DFT results

compound & symmetry & system & method & remark & distance from the La atom to its nearest neighbour, F (charge +3) [Å] & displacement of the La atom from the lattice site (charge +3) [Å] & distance from the La atom to its nearest neighbour, O (charge +2) [Å] & displacement of the La atom from the lattice site (charge +2) [Å] & distance from the La atom to its nearest neighbour, O (charge -1) [Å] & displacement of the La atom from the lattice site (charge -1) [Å] \\
\hline
rhombohedral yttrium oxide fluoride & #166 & point defect La_Y & DFT-HSE06 & this charge state isn't settled & 2.30 & 0.47 & 2.33 & 0.38 & 2.36 & 0.06 \\